Zn₅S₄Se [R3m] was studied in DFT (LDA), where its volume equals 19 Å³/atom.

V₃Nb₃Ir₂ [R32] was studied in DFT (r2SCAN), where its formation energy equals -0.5 eV/atom.

AgCdIrH₆ [F4̄3m] was studied in DFT (r2SCAN), where its theoretical band gap equals 2.8 eV.

Within DFT-PBEsol, magnesium metastannate (MgSnO₃) [C2/m] is found to have a lowest optical phonon at the zone centre (negative if imaginary) of 84.53 cm⁻¹, a mean electronic relative permittivity of 3.884 and a long-wavelength refractive index (mean over directions) of 1.971.

Ti₂Ge [P4/nmm] was studied in hybrid DFT (HSE06) (remark: without LO-TO splitting), where its highest zone-center phonon equals 379 cm-1.

vacancy-ordered double perovskite K₂RuBr₆ was studied in DFT-PBEsol, where its elastic constant C44 equals 9.13 GPa, its largest spin moment on one atom equals 1.321 μB, its Poisson's ratio (Hill average) equals 0.321, its longitudinal speed of sound in a polycrystal equals 2.448 km/s, its transverse speed of sound in a polycrystal equals 1.256 km/s and its elastic Debye temperature equals 136.1 K.

Within DFT-PBEsol, LuInOSe₂ [P4/nmm] is found to have a volume of 20 Å³/atom.

Within evGW@r2SCAN, Ca4N2ClI [P-6m2] is found to have a theoretical band gap of 4.2 eV.